DFT results

Crystal	Symmetry	Theory	V/N [A^3/atom]
AgCo2Cu	I-4m2	PBEsol	12.3